DFT results

* (101) surface of α-cristobalite SiO2 with 4.9 Q³ silanols per nm², reaction O-GaEt2* + H2 → O-GaHEt* + C2H6 (co-reactant's ligand exchange; following O-H* + GaEt3 → O-GaEt2* + C2H6; the grafted Ga is bonded to one O and one OH of the surface), A_cell = 1.63 nm²: r²SCAN+rVV10 highest occupied level of the slab relative to the vacuum level after the reaction and removal of any gaseous product -6.66 eV, slab LUMO energy relative to vacuum after the reaction step (any gaseous product removed) -1.43 eV, net change over the step in the simulation cell's out-of-plane dipole (positive outwards, initial surface to final surface, any gas-phase product removed) 0.02 e Å